First-principles data

We ran HSE06 on carbon at the oxygen position neighboring titanium at the hafnium position in monoclinic HfO2 (P2_1/c, no. 14) (charge -1, spin 1/2, on the O site with 4 Hf at a mean 2.20 Å, about C1 symmetry, nucleus: O with 1 Ti at 2.02 Å and 2 Hf at 2.04 to 2.10 Å, 2.73 Å from the atom with the most spin) (remark: this charge is never the stable one) and found that its local p-channel spin population (PAW-sphere projection) is 0.010 electrons.
When tin at the gallium position neighboring a zinc antisite on the gallium site in InGaZnO4 (P2/m, no. 10) (Ga and Zn ordered in rows, charge +1, spin 1/2, about C1 symmetry, nucleus: O with 1 Zn at 1.97 Å and 3 In at 2.17 to 2.19 Å, 2.87 Å from the atom with the most spin) is calculated with HSE06, the local p-channel spin population (PAW-sphere projection) is 0.039 electrons.